DFT results

tetragonal SrPd2GaAl in I-4m2; LDA; N(E) within ~0.2 eV of EF 0.493 states/eV per atom